First-principles data

Q: What does r²SCAN+rVV10 give for KTi2VO6 [No. 63]?
A: The rigidity modulus is 32 GPa and the Young's modulus E is 83 GPa.

Q: What does r²SCAN+rVV10 give for Ba3Tb2O5I2 [No. 136]?
A: The rigidity modulus is 30 GPa and the Young's modulus E is 74 GPa.

Q: What does PBE give for RhBe3 [No. 194]?
A: The rigidity modulus is 38 GPa and the Young's modulus E is 107 GPa.

Task: estimate the r2SCAN result for Cu3AsS3 [R3c].
Answer: rigidity modulus 21 GPa and Young's modulus E 56 GPa

Task: estimate the r2SCAN result for LaPtIn2 [No. 63].
Answer: rigidity modulus 31 GPa and Young's modulus E 82 GPa

Q: What does r2SCAN give for Li2PdSb [F-43m]?
A: The rigidity modulus is 32 GPa and the Young's modulus E is 83 GPa.

Q: What does r2SCAN give for Ta4CoNi [No. 97]?
A: The rigidity modulus is 78.7 GPa and the Young's modulus E is 212 GPa.

Task: estimate the r2SCAN result for Ta2Si [No. 140].
Answer: rigidity modulus 124 GPa and Young's modulus E 315 GPa